DFT results

MACE-MPA-0 (machine-learned potential) gives MnCoPdNi (Pmm2) a lowest zone-centre optic mode frequency (negative when imaginary) of 124.1 1/cm.